First-principles data

* Ba$_5$OSe$_4$ (No. 79): r²SCAN+rVV10 elastic constant (C16) -7.5 GPa